Simulation summary

formula & case & theory & remark & result \\
\hline
clean Mo(110) surface & reaction Mo(cht)(CO)3 → Mo(cht)(CO)3* (between the inhibitors; Mo(cht)(CO)3 = tricarbonyl(cycloheptatriene)molybdenum) at a full inhibitor layer of bis(dimethylamino)dimethylsilane (bound by SiMe2(NMe2)2 → SiC6H17N2* + ½ H2; 2.0 per nm²), 1.54 nm² surface unit cell, gas-phase pressure of 10 Pa & transition-state theory on r²SCAN+rVV10 & not checked against measurements; from a constrained structure, not a true saddle; the inhibitors move aside, over an unknown barrier; the top may be a constrained point on the way into the layer; with estimated vibrations & log10 of the net rate per site in s⁻¹, ignoring competing reactions (150 °C) -6.8; log10 of the net rate per site in s⁻¹, ignoring competing reactions (250 °C) -6.2; log10 of the net rate per site in s⁻¹, ignoring competing reactions (350 °C) -5.7 \\
amorphous In-Ga-Zn oxide (In:Ga:Zn = 2:3:1) & O atom (bonded to 3 In and 1 Zn; 2.88 Å from the defect) at an O vacancy holding two H (charge 0; as two H on metals; the missing O was bonded to 1 In and 2 Ga; nearest metals Ga at 1.8 Å, In at 2.1 Å, Ga at 2.5 Å, Zn at 3.3 Å and Ga at 3.4 Å) & HSE06 on r²SCAN geometries & such values missed their lab check; a learned potential made the glass & quadrupole coupling C_Q of ¹⁷O 1.77 MHz \\
WO$_{2}$(C$_{2}$H$_{4}$)Cl adsorbed on the W(110) surface & - & rev-vdW-DF2 & some starts fell apart, so it may be short-lived & longest C-H bond length within the adsorbate 1.16 Å; C-C bond length within the adsorbate 1.51 Å; W-Cl bond length within the adsorbate 2.31 Å; longest W-O bond length within the adsorbate 2.22 Å \\
pristine (101) facet of anatase TiO$_{2}$ & ligand transfer O* + Hacac → O-H* + acac*, which hands acac to a top Ti atom (originally bonded to 5 O), 1.55 nm² supercell & RPBE//r²SCAN+rVV10 & not checked against measurements; a lower path may exist & activation barrier (from the adsorbed state) 0.32 eV; transition-state energy (relative to the separated reactants) 0.39 eV; reverse barrier 0.43 eV; overall barrier (largest rise from any state to a later one) 0.39 eV \\
a regular Si-O bond near the interface of amorphous HfO2 on amorphous SiO2 & 1.3 Å into the amorphous SiO2 from interface 1, total charge 0, reaction: Si-O + HF → Si-F + H-O & hybrid DFT (HSE06) & one path at one site in one model; an end point may not be fully relaxed; more than one step, with one saddle converged; not checked against measurements & energy of the transition state relative to the neutral site alone and HF in the gas 1.44 eV \\
wurtzite ZnO with Sr on 8.33% of the cation sites & stress-free, one quasi-random Zn44Sr4O48 cell & DFT (LDA) & not checked against measurements & static permittivity perpendicular to c (at fixed strain) 9.33; static permittivity along c (at fixed strain) 10.24 \\
B27 TiSi & - & RPBE & not checked against measurements & product ρλ of resistivity and mean free path (constant mean free path, along a) 31.9 ×10⁻¹⁶ Ω m²; product ρλ of resistivity and mean free path (constant mean free path, along b) 30.0 ×10⁻¹⁶ Ω m²; product ρλ of resistivity and mean free path (constant mean free path, along c) 31.7 ×10⁻¹⁶ Ω m²; product ρλ of resistivity and mean free path (constant mean free path, averaged over directions) 31.2 ×10⁻¹⁶ Ω m² \\
gas-phase dissociative electron attachment e⁻ + Fe(allyl) → Fe⁻ + allyl & - & PBE0-D3(BJ)//ωB97X-D3(BJ) & not checked against measurements; a ground state's spin is unsure & thermochemical threshold energy at 0 K 1.21 eV \\